Calculated properties

LAK on r2SCAN geometries gives an O atom (bonded to 2 In and 2 Zn; 3.61 Å from the defect) at an O vacancy holding two H (charge +2; as one H on metal and a hydroxyl; the missing O was bonded to 3 In and 1 Zn; nearest metals Zn at 1.8 Å, In at 2.2 Å, In at 2.3 Å, In at 2.8 Å and In at 3.0 Å) in amorphous In-Zn mixed oxide with a molar In-to-Zn ratio of 1:1 (remark: such values missed their lab check; a learned potential made the glass) a ¹⁷O quadrupolar coupling constant C_Q of 1.66 MHz.